Computed values

DFT-r2SCAN run on Th3Pt4 intermetallic (space group I-43d, No. 220) finished: heat of formation = -1.28 eV atom⁻¹
DFT-r2SCAN run on potassium aluminum titanium oxide KAlTiO4 (space group I-4, No. 82) finished: heat of formation = -3.04 eV atom⁻¹
DFT-r2SCAN run on lithium cadmium hydride Li2Cd3H (space group P-3m1, No. 164) finished: heat of formation = -0.17 eV atom⁻¹
DFT-r2SCAN run on lanthanum technetium phosphide LaTc2P2 (space group I4/mmm, No. 139) finished: heat of formation = -1.02 eV atom⁻¹
r²SCAN+D4 run on CuHS (space group Pmn21, No. 31) finished: heat of formation = -0.17 eV atom⁻¹
r²SCAN+D4 run on 2H-CdI2 finished: heat of formation = -0.72 eV atom⁻¹; vs experimental value: formation enthalpy = -203 kJ/mol, or -0.701 eV/atom (CdI2 type)
r²SCAN+rVV10 run on Ca3MgPt2 intermetallic (space group P21/m, No. 11) finished: heat of formation = -0.79 eV atom⁻¹
r²SCAN+rVV10 run on CsHg2AsI2 (space group P-4m2, No. 115) finished: heat of formation = -0.67 eV atom⁻¹
r²SCAN+rVV10 run on SeI3Br2 (space group Pmm2, No. 25) finished: heat of formation = 0.07 eV atom⁻¹
DFT-r2SCAN run on BeMn2Si2O7 (space group P-421m, No. 113) finished: heat of formation = -2.60 eV atom⁻¹
DFT-r2SCAN run on Lu2PS (space group I41/amd, No. 141) finished: heat of formation = -2.02 eV atom⁻¹
DFT-r2SCAN run on Sr2SnB6S12 (space group R-3, No. 148) finished: heat of formation = -0.88 eV atom⁻¹
DFT-r2SCAN run on Ca2Po5Te (space group P4/mmm, No. 123) finished: heat of formation = -0.77 eV atom⁻¹
DFT-r2SCAN run on CaMg2Pd intermetallic (space group Cmcm, No. 63) finished: heat of formation = -0.48 eV atom⁻¹
DFT-r2SCAN run on lithium iron antimonide Li4FeSb2 (space group P4222, No. 93) finished: heat of formation = -0.43 eV atom⁻¹
r²SCAN+rVV10 run on TlAsO3 (space group R-3) finished: heat of formation = -1.29 eV atom⁻¹
DFT-r2SCAN run on CsAu3 intermetallic (space group R-3, No. 148) finished: heat of formation = -0.20 eV atom⁻¹
DFT-r2SCAN run on LiPdCd2 intermetallic (space group Fm-3m, No. 225) finished: heat of formation = -0.42 eV atom⁻¹
r²SCAN+rVV10 run on CsAlP2O7 (space group P21/c, No. 14) finished: heat of formation = -2.76 eV atom⁻¹
DFT-r2SCAN run on calcium nickel oxide CaNiO3 (space group R-3, No. 148) finished: heat of formation = -1.82 eV atom⁻¹
r²SCAN+rVV10 run on BaTeSe6 (space group R-3) finished: heat of formation = -0.54 eV atom⁻¹
DFT-r2SCAN run on MgB2N2 (space group P63/mmc) finished: heat of formation = -0.71 eV atom⁻¹
DFT-r2SCAN run on Os2Pt (space group R-3m) finished: heat of formation = 0.01 eV atom⁻¹
DFT-r2SCAN run on Si2B3O4N3 (space group P1, No. 1) finished: heat of formation = -2.16 eV atom⁻¹